Computed values

Within PBEsol+D3, SC16 GaAs (Pa-3) (+2.25% biaxial strain in the (111) plane, other dimensions held) is found to have a calculated bandgap of 0.00 eV. Measurements on GaAs (phase not stated) find a band gap of 1.42 eV (approximate, undoped). Ga₂AlN₂As (P3m1) was studied in r2SCAN meta-GGA, where its lowest optical phonon frequency at Γ (imaginary shown as negative) equals 46.48 cm-1. Within rVV10, HfNb₃S₈ (C2/m) is found to have a bulk modulus B of 45 GPa. Within DD-RSH-CAM+SOC, Ca₂Zn₃CdSe₄Te₂ (P1) is found to have a calculated smallest direct gap of 2.275 eV. Within r²SCAN+D3(BJ), IrSnSe₄ (C2/m) (under biaxial strain of +1.6% in the (100) plane, other dimensions fixed) is found to have a N(E) within ~0.2 eV of EF of 0.649 states/eV per atom, a strain energy per atom of 6.231 meV atom⁻¹ and a mean biaxial stress (tension positive) of 2.612 GPa. Zr₃S₂Se₄ (P3m1) was studied in rVV10, where its CBM effective mass equals 0.54 m_e. NaCl-type MgSe (-3% [111] uniaxial strain, lateral dimensions fixed) was studied in r2SCAN meta-GGA, where its lowest optical phonon frequency at Γ (imaginary shown as negative) equals 200.1 cm-1. Within HSE06 hybrid DFT, Mg6CuAl (Amm2) is found to have a calculated bandgap of 0.00 eV. Sc₄In₂C (I4/mmm) was studied in r²SCAN+rVV10, where its ΔEf equals -0.59 eV per atom. Within MACE-MPA-0 (machine-learned potential), VRuPtAu (Pmmm) is found to have a lowest optical phonon frequency at Γ (imaginary shown as negative) of 57.51 cm-1. Rb2HfCl6 (R-3) was studied in r²SCAN+D3(BJ)-ATM, where its mean atomic volume equals 28.5 Å³/atom. Within PBEsol+U, CsOsF6 (R-3m) is found to have a mean atomic volume of 18.6 Å³/atom. Sc₃SbBi₂ (P3̄m1) was studied in DFT-LDA, where its mean atomic volume equals 24.8 Å³/atom. Within r²SCAN+D3(BJ), SiSe₂ (Ibam) (remark: doubtful: it relaxed to a cell whose proportions differ from the given one's by over 8%) is found to have a calculated bandgap of 2.06 eV. In experiments on SiSe2 (phase not stated), the band gap is 2.4 eV. Within HSE06+D3, YVS₄ (P1̄) (under 1 GPa pressure) (remark: without LO-TO splitting) is found to have a highest Γ-point phonon frequency of 556 cm-1. TiZnAl (Immm) was studied in r2SCAN meta-GGA, where its ρ_calc equals 5.070 g/cc, its nearest-neighbor distance averaged over all atoms equals 2.573 angstrom, its lattice parameter a equals 4.252 angstrom, its b lattice parameter equals 5.829 angstrom, its c-axis length equals 7.412 angstrom and its average distance from the Zn site to its 11 nearest neighbors equals 2.759 angstrom.